DFT results

half-Heusler VNiSb; r2SCAN; volume: 16.9 Å³ per atom
In5GaTe4Se2, sheet, +1% biaxial strain in its plane; PBE; computed band gap: 1.45 eV
monoclinic Mo<sub>4</sub>S<sub>3</sub>Se<sub>2</sub>Te<sub>3</sub> (space group Pm, monoclinic), +2% biaxial strain in the (001) plane; PBE+D3(BJ); volume: 21.1 Å³ per atom
ZnSnGe2O4 (space group Cm); HSE06@PBE; computed smallest direct gap: 2.134 eV
In2AlAs2Sb (space group Imm2), -1% uniaxial strain along [001]; PBEsol; energy relative to the unstrained cell: 0.402 meV/atom; uniaxial stress, positive in tension: -0.453 GPa
monoclinic Ti<sub>3</sub>CuAl<sub>2</sub> (space group P2/m, monoclinic); EAM (force field); bulk modulus: 100 GPa
hexagonal NbMoS<sub>4</sub> (space group P-6m2, hexagonal), +3% biaxial strain in the (0001) plane; GFN1-xTB (tight binding); density of states at the Fermi level: 1.095 states/eV per atom; energy relative to the unstrained cell: 15.63 meV/atom; mean in-plane stress, positive in tension: 4.551 GPa
Sn<sub>6</sub>MgZnO<sub>8</sub>, 2D sheet, +1% biaxial strain in its plane; HSE06; computed band gap: 3.53 eV
cuprite (Cu<sub>2</sub>O), +2.4% biaxial strain in the (001) plane, other dimensions held; LDA; hole mass (harmonic mean over directions): 0.408 m_e; energy relative to the unstrained cell: 11.77 meV/atom; mean in-plane stress, positive in tension: 6.416 GPa [experimental value: unstrained Cu2O (Pn-3m): hole mass 0.58 m_e (cyclotron resonance)]
tetragonal RuFe<sub>2</sub>Pt (space group P4/mmm, tetragonal), +1% biaxial strain in the (001) plane, other dimensions held; PBEsol; mean distance to the nearest neighbour: 2.609 Å; shortest distance from Fe to its first shell of neighbours: 2.609 Å; longest distance from Fe to its first shell of neighbours: 2.734 Å
MgZn2Se3 (space group Imm2); LDA; volume: 22.9 Å³ per atom
trigonal ordered Sn<sub>0.375</sub>Si<sub>0.625</sub> (space group P3m1, trigonal); PET-MAD-S 1.6 (machine-learned potential); elastic constant C44: 28.82 GPa